Simulation summary

When the gas-phase reaction Ir(thd)(cod) → Ir(thd) + cod (cod: 1,5-cyclooctadiene, thd: 2,2,6,6-tetramethyl-3,5-heptanedionato) is calculated with PBE0-D3(BJ) (remark: not checked against measurements), the bond dissociation enthalpy at 298 K is 493.9 kJ/mol and the reaction entropy at 298 K and 1 bar is 217 J/(mol K). When the gas-phase reaction BMe2(NEtMe) → BMe2 + NEtMe is calculated with ωB97M-V//PBE0-D3(BJ) (remark: not checked against measurements), the bond dissociation enthalpy at 298 K is 517.4 kJ/mol, the Gibbs energy of reaction at 298 K and 1 bar is 458 kJ/mol, the Gibbs energy of reaction at 500 K and 1 bar is 416 kJ/mol and the Gibbs energy of reaction at 700 K and 1 bar is 375 kJ/mol. We ran PBE0-D3(BJ) on the gas-phase reaction ZnMe(NSi2H6) → ZnMe + NSi2H6 (NSi2H6: disilylamido) (remark: not checked against measurements) and found that its bond dissociation enthalpy at 298 K is 381.5 kJ/mol and its reaction entropy at 298 K and 1 bar is 165 J/(mol K). We ran r²SCAN-D4//PBE0-D3(BJ) on the gas-phase reaction GaMe2(SiH3) → GaMe2 + SiH3 (remark: not checked against measurements) and found that its bond dissociation enthalpy at 298 K is 270.5 kJ/mol. We ran ωB97M(2)//PBE0-D3(BJ) on the gas-phase reaction ZnMe(hfac) → ZnMe + hfac (hfac: hexafluoroacetylacetonato) (remark: not checked against measurements) and found that its bond dissociation enthalpy at 298 K is 440.1 kJ/mol. We ran r²SCAN-D4//PBE0-D3(BJ) on the gas-phase reaction Li(hfac) → Li + hfac (hfac: hexafluoroacetylacetonato) (remark: not checked against measurements) and found that its bond dissociation enthalpy at 298 K is 522.4 kJ/mol. We ran ωB97M-V//PBE0-D3(BJ) on the gas-phase reaction PH2(SH) → PH2 + SH (remark: not checked against measurements) and found that its bond dissociation enthalpy at 298 K is 282.6 kJ/mol, its Gibbs energy of reaction at 298 K and 1 bar is 240 kJ/mol, its Gibbs energy of reaction at 500 K and 1 bar is 211 kJ/mol and its Gibbs energy of reaction at 700 K and 1 bar is 183 kJ/mol. We ran CCSD(T)//PBE0-D3(BJ) on the gas-phase reaction SnCl3(NEtMe) → SnCl2(NEtMe) + Cl and found that its bond dissociation enthalpy at 298 K is 321.9 kJ/mol. When the gas-phase reaction TiF → Ti + F is calculated with ωB97M-V//PBE0-D3(BJ) (remark: a ground state's spin is unsure), the bond dissociation enthalpy at 298 K is 559.0 kJ/mol, the Gibbs energy of reaction at 298 K and 1 bar is 529 kJ/mol, the Gibbs energy of reaction at 500 K and 1 bar is 509 kJ/mol and the Gibbs energy of reaction at 700 K and 1 bar is 487 kJ/mol. We ran ωB97M(2)//PBE0-D3(BJ) on the gas-phase reaction ScCl2I → ScCl2 + I (remark: not checked against measurements) and found that its bond dissociation enthalpy at 298 K is 351.3 kJ/mol. When the gas-phase reaction SO2Cl2 → SOCl2 + O is calculated with r²SCAN-D4//PBE0-D3(BJ) (remark: not checked against measurements), the bond dissociation enthalpy at 298 K is 400.8 kJ/mol. We ran CCSD(T)//PBE0-D3(BJ) on the gas-phase reaction GeCl3(NMe2) → GeCl3 + NMe2 (remark: not checked against measurements) and found that its bond dissociation enthalpy at 298 K is 316.3 kJ/mol. We ran ωB97M-V//PBE0-D3(BJ) on the gas-phase reaction CrO2Br2 → CrO2Br + Br (remark: unsure, as CCSD(T) disagrees) and found that its bond dissociation enthalpy at 298 K is 200.3 kJ/mol, its Gibbs energy of reaction at 298 K and 1 bar is 156 kJ/mol, its Gibbs energy of reaction at 500 K and 1 bar is 127 kJ/mol and its Gibbs energy of reaction at 700 K and 1 bar is 98 kJ/mol. When the gas-phase reaction Mg(iBu)2 → Mg(iBu) + iBu is calculated with PBE0-D3(BJ) (remark: not checked against measurements), the bond dissociation enthalpy at 298 K is 229.2 kJ/mol and the reaction entropy at 298 K and 1 bar is 189 J/(mol K). We ran ωB97M-V//PBE0-D3(BJ) on the gas-phase reaction BiH2Cl → BiH2 + Cl (remark: not checked against measurements) and found that its bond dissociation enthalpy at 298 K is 296.5 kJ/mol, its Gibbs energy of reaction at 298 K and 1 bar is 261 kJ/mol, its Gibbs energy of reaction at 500 K and 1 bar is 236 kJ/mol and its Gibbs energy of reaction at 700 K and 1 bar is 212 kJ/mol. We ran ωB97M(2)//PBE0-D3(BJ) on the gas-phase reaction In(tBu)Cl2 → InCl2 + tBu (remark: not checked against measurements) and found that its bond dissociation enthalpy at 298 K is 227.5 kJ/mol. When the gas-phase reaction BMe2(OtBu) → BMe2 + OtBu is calculated with ωB97M(2)//PBE0-D3(BJ) (remark: not checked against measurements), the bond dissociation enthalpy at 298 K is 568.0 kJ/mol. We ran ωB97M(2)//PBE0-D3(BJ) on the gas-phase reaction AlH(NMe2)2 → AlH(NMe2) + NMe2 (remark: not checked against measurements) and found that its bond dissociation enthalpy at 298 K is 387.5 kJ/mol. We ran PBE0-D3(BJ) on the gas-phase reaction La(OEt)3 → La(OEt)2 + OEt (remark: not checked against measurements) and found that its bond dissociation enthalpy at 298 K is 423.4 kJ/mol and its reaction entropy at 298 K and 1 bar is 164 J/(mol K). We ran ωB97M-V//PBE0-D3(BJ) on the gas-phase reaction CI3 → CI2 + I and found that its bond dissociation enthalpy at 298 K is 182.3 kJ/mol, its Gibbs energy of reaction at 298 K and 1 bar is 144 kJ/mol, its Gibbs energy of reaction at 500 K and 1 bar is 118 kJ/mol and its Gibbs energy of reaction at 700 K and 1 bar is 91 kJ/mol. We ran r²SCAN-D4//PBE0-D3(BJ) on the gas-phase reaction Fe(dmamp)2 → Fe(dmamp) + dmamp (dmamp: 1-dimethylamino-2-methyl-2-propoxo) (remark: not checked against measurements; the functionals disagree widely; a ground state's spin is unsure) and found that its bond dissociation enthalpy at 298 K is 427.5 kJ/mol. When the gas-phase reaction AsCl → As + Cl is calculated with PBE0-D3(BJ), the bond dissociation enthalpy at 298 K is 315.2 kJ/mol and the reaction entropy at 298 K and 1 bar is 91 J/(mol K). When the gas-phase reaction Ir(iPr-amd)(cod) → Ir(iPr-amd) + cod (cod: 1,5-cyclooctadiene, iPr-amd: N,N'-diisopropylacetamidinato) is calculated with ωB97M-V//PBE0-D3(BJ) (remark: not checked against measurements), the bond dissociation enthalpy at 298 K is 461.7 kJ/mol, the Gibbs energy of reaction at 298 K and 1 bar is 392 kJ/mol, the Gibbs energy of reaction at 500 K and 1 bar is 344 kJ/mol and the Gibbs energy of reaction at 700 K and 1 bar is 298 kJ/mol. When the gas-phase reaction Ti(OiPr)4 → Ti(OiPr)3 + OiPr is calculated with PBE0-D3(BJ) (remark: not checked against measurements), the bond dissociation enthalpy at 298 K is 390.6 kJ/mol and the reaction entropy at 298 K and 1 bar is 234 J/(mol K).